| crystal | space group | method | remark | maximum zone-center phonon frequency (no LO-TO splitting) [cm⁻¹] |
|---|---|---|---|---|
| AuCuO4F2 | C2 | PBE+D3(BJ) | without LO-TO splitting | 1141 |
| ordered PtGe0.5Si0.5 | P4mm | MACE-MPA-0 (machine-learned potential) | without LO-TO splitting | 305 |
| FeCoNi | P2/m | MACE-MPA-0 (machine-learned potential) | without LO-TO splitting | 258 |
| RuNi2Si6 | I4/mmm | PET-OMat-S (machine-learned potential) | without LO-TO splitting | 366 |
| YScN2 | C2/m | MACE-MPA-0 (machine-learned potential) | without LO-TO splitting | 611 |
| In5PAsSb3 | R3m | MACE-MPA-0 (machine-learned potential) | without LO-TO splitting | 280 |
| Ni3Al4 | C2/m | EAM (force field) | without LO-TO splitting | 374 |
| PtCuAl3 | P3m1 | PBE | without LO-TO splitting | 363 |
| TiNi2AuZn2 | P4mm | PBE | without LO-TO splitting | 238 |
| Ta2VC3 | I4/mmm | PET-OMat-S (machine-learned potential) | without LO-TO splitting | 747 |
| Co2AlPb2 | P-3m1 | LDA | without LO-TO splitting | 380 |
| InGaSSe | R3m | PET-MAD-S 1.6+D3(BJ) (machine-learned potential) | without LO-TO splitting | 303 |
| ordered W0.5Mo0.5Si2 | Cmme | PET-MAD-S 1.6 (machine-learned potential) | without LO-TO splitting | 442 |
| ordered InP0.5Sb0.5 | P3m1 | PBE | without LO-TO splitting | 279 |
| PdNiSi | P3m1 | PBEsol | without LO-TO splitting | 369 |
| ordered In0.5Ga0.5Sb | P3m1 | PBEsol | without LO-TO splitting | 204 |
| SnGe4Si | Imm2 | PET-OMat-S (machine-learned potential) | without LO-TO splitting | 351 |
| LiAg2Cd | P4/mmm | PBEsol | without LO-TO splitting | 363 |
| PtNiGeSi | Pmm2 | PBEsol | without LO-TO splitting | 390 |
| TiNbAlC | P-6m2 | PBE | without LO-TO splitting | 640 |
| MgCd3S2Te2 | R3m | PBEsol | without LO-TO splitting | 361 |
| Na3Cl2Br | P-6m2 | MACE-MPA-0 (machine-learned potential) | without LO-TO splitting | 252 |
| LiScTe4 | P21/c | PBEsol | without LO-TO splitting | 289 |
| ordered GaP0.8As0.2 | Cm | PBE | without LO-TO splitting | 364 |